the gas-phase reaction SiI2 → SiI + I / a collision-limit estimate on ωB97M(2)//PBE0-D3(BJ) with Lindemann falloff (remark: not checked against measurements) / log10 of an upper bound on the rate constant in s⁻¹ (300 °C, in 100 Pa of N2): -15.0